* (0 1 0) beta-ZrSi surface (space group Cmcm, No. 63): DFT-PBE surface formation energy 2.01 J m-2
* (0 0 1) Sn3Tl2O7 surface (space group P-1, No. 2): DFT-r2SCAN surface formation energy 0.08 J m-2